{"formula": "Cd1 Ge1 Se1", "sg": "P3m1, trigonal", "xc": "DFT (LDA)", "bulk modulus B0 [GPa]": 60}
{"formula": "Hf1 S2 Se4 Ti2", "sg": "P3m1, trigonal", "case": "on the lattice of HfZr2S2Se4", "xc": "r2SCAN+D3(BJ)", "bulk modulus B0 [GPa]": 21}
{"formula": "BaPdAuGa", "sg": "R3m", "xc": "SevenNet-0 (machine-learned potential)", "bulk modulus B0 [GPa]": 57}
{"formula": "Nb4 Ta3", "sg": "I4/mmm, tetragonal", "xc": "DFT (PBEsol)", "bulk modulus B0 [GPa]": 193}
{"formula": "B2 InY", "xc": "DFT (PBEsol)", "bulk modulus B0 [GPa]": 65}
{"formula": "Ba3 Ga1 O1", "sg": "Pm-3m, cubic", "xc": "WC", "bulk modulus B0 [GPa]": 39}
{"formula": "Hf1 In5 Pt1", "sg": "P4/mmm, tetragonal", "xc": "DFT (r2SCAN)", "bulk modulus B0 [GPa]": 91}
{"formula": "Co7 Ru1", "sg": "P-6m2, hexagonal", "xc": "SevenNet-l3i5 (machine-learned potential)", "bulk modulus B0 [GPa]": 180}
{"formula": "C7H7NO3Se", "sg": "P-1, triclinic", "xc": "rVV10", "bulk modulus B0 [GPa]": 17}
{"formula": "BiTaS4", "sg": "P2/m", "xc": "rVV10", "bulk modulus B0 [GPa]": 37}
{"formula": "Ni3PdRu4Bi8", "sg": "P-3m1", "xc": "PET-OMat-S (machine-learned potential)", "bulk modulus B0 [GPa]": 100}
{"formula": "GaAsO4 (gallium arsenate)", "sg": "P21/c, monoclinic", "case": "on the lattice of ScAsO4", "xc": "SevenNet-l3i5 (machine-learned potential)", "bulk modulus B0 [GPa]": 120}
{"formula": "Co1 Cu1 Ti6", "sg": "I4/mmm, tetragonal", "xc": "DFT (r2SCAN)", "bulk modulus B0 [GPa]": 135}
{"formula": "Ag1 Au5 Pd6", "sg": "P2/m, monoclinic", "xc": "DFT (PBEsol)", "bulk modulus B0 [GPa]": 185}
{"formula": "Ir3 V1", "sg": "Pm-3m, cubic", "case": "at 2 GPa", "xc": "hybrid DFT (HSE06)", "bulk modulus B0 [GPa]": 378}
{"formula": "Ag1 Ca1 Ga3", "sg": "I-4m2, tetragonal", "xc": "DFT (r2SCAN)", "bulk modulus B0 [GPa]": 66}